- LaCN2F (space group Cmcm), V(La) defect: r2SCAN with HSE06 band edges (remark: further charges may be stable) unpaired electron number in the q = +1 state 0.00, unpaired electron number in the q = -1 state 0.00, unpaired electron number in the q = -2 state 1, unpaired electron number in the q = -3 state 0.00